DFT results

hexagonal titanium ruthenium aluminum nitride Ti$_4$RuAlN$_2$ [P$\bar{6}$m2] by hybrid DFT (HSE06) => density of states within about 0.2 eV of the Fermi energy 0.434 states/eV per atom